[HSE12s] Ni₄CoPd₄ [I4/mmm]: calculated band gap = 0.0 eV
[DFT (r2SCAN)] In2Se [Fmm2], at 6 GPa: density of states N(E) averaged over approximately E_F ± 0.2 eV = 0.283 states/eV per atom, ⟨v_F⟩ = 10.98 10⁵ m/s
[DFT-LDA] Al₄PtGe [P4/mmm]: density of states N(E) averaged over approximately E_F ± 0.2 eV = 0.235 states/eV per atom
[DFT (r2SCAN)] NaCrO₂ (sodium chromite) [C2/m]: max. atomic spin moment m_s = 2.814 μ_B
[DFT (PBEsol)] Mn₃NbHfGe₄ [Fmm2]: formation energy = -0.4 eV/atom
[MACE-MPA-0 (machine-learned potential)] TiCoAl2 [P4/mmm] (remark: without LO-TO splitting): ω_max(Γ) = 331 1/cm
[r²SCAN-L] SnHf₄S₆Se₄ [P3m1], under an applied pressure of 0.5 GPa: calculated E_g^dir = 1.540 eV
[DFT (r2SCAN)] GaIn₆Sb₇ [R3]: shear modulus (VRH average) = 23.45 GPa, aggregate Young's modulus Y (VRH) = 59.79 GPa, elastic stiffness constant C11 = 79.93 GPa, elastic stiffness constant C12 = 28.89 GPa, elastic stiffness constant C13 = 23.99 GPa, elastic stiffness constant C33 = 84.94 GPa